Calculated properties

| formula | space group | method | shear elastic modulus [GPa] | Young's modulus (Y) [GPa] |
|---|---|---|---|---|
| MgW$_{2}$O$_{6}$ | P4$_{2}$/mnm | r2SCAN meta-GGA | 114 | 289 |
| ordered W$_{0.5}$Mo$_{0.5}$NiIr | Pmma | r2SCAN meta-GGA | 123 | 327 |
| GdMg4 | R-3m | DFT (PBE) | 19 | 48 |
| ordered Na$_{0.75}$Li$_{0.25}$Br | Cmc2$_{1}$ | DFT (PBE) | 5.8 | 16 |